Formula & Symmetry & Theory & Formation energy [eV/atom] \\
\hline
Mg$_2$Ir$_2$In & Immm & r2SCAN & -0.34 \\
Cd(BF$_4$)Br & C2/m & r²SCAN+rVV10 & -2.49 \\
HfZrFeIr & F$\bar{4}$3m & r2SCAN & -0.60 \\
NaLi$_3$TiS$_4$ & P$\bar{4}$3m & r2SCAN & -1.50 \\
Cu$_6$Zn$_3$Al & P2$_1$/m & r2SCAN & -0.13 \\
NdBC & P2$_1$2$_1$2$_1$ & r2SCAN & -0.49 \\
Sr$_3$PtIn & C2/m & r2SCAN & -0.59 \\
Hg2SeAt & C2 & r²SCAN+rVV10 & -0.19 \\
LaAu2In & Pmmn & r2SCAN & -0.77 \\
Na2LiBO3 & C2 & r2SCAN & -2.21 \\
Cr$_2$AlC MAX phase & - & r2SCAN & -0.13 \\
Zn2Ga4Al5 & P-1 & r2SCAN & 0.09 \\
Ba8SrSb6 & R-3 & r²SCAN+rVV10 & -1.26 \\
La$_3$RhSi$_3$ & C2/m & r2SCAN & -0.87 \\
Fe$_4$Zn & I4/m & r2SCAN & 0.02 \\
monoclinic UAg$_{2}$Rb$_{2}$S$_{4}$ & C2/m, no. 12 & r²SCAN+rVV10 & -1.23 \\
TlGaBr$_3$ & P2$_1$/c & r²SCAN+rVV10 & -0.94 \\
Pt$_3$Bi$_2$S$_2$ & C2/m & r2SCAN & -0.36 \\
Hf6CrGa2 & P-62m & r2SCAN & -0.24 \\
Ta3AsSe3 & P63/m & r2SCAN & -0.81 \\
Ag4Zn5Al2 & P2/m & r2SCAN & 0.05 \\
Sr$_2$Pt$_4$GeSi$_3$ & P$\bar{4}$m2 & r2SCAN & -0.94 \\
Ca5Cd3Br16 & Cm & r²SCAN+rVV10 & -1.81 \\
Ta$_4$MnNi & I422 & r2SCAN & -0.09 \\
LiLaW$_2$O$_8$ & P$\bar{1}$ & r2SCAN & -2.75 \\
BaCuOsO6 & C2 & r2SCAN & -1.47 \\
V5Si3B & P63/mcm & r2SCAN & -0.68 \\
Ra$_3$Np$_2$N$_6$ & I4/mmm & r2SCAN & -0.99 \\
Ba3CdTc2O9 & P-3m1 & r2SCAN & -2.30 \\
FrAmNb$_2$O$_7$ & Pmc2$_1$ & r2SCAN & -2.94 \\
Ni$_{15}$Al$_4$Sn & P4/mmm & r2SCAN & -0.36 \\
NiF$_3$ & C2 & r²SCAN+U & -1.77 \\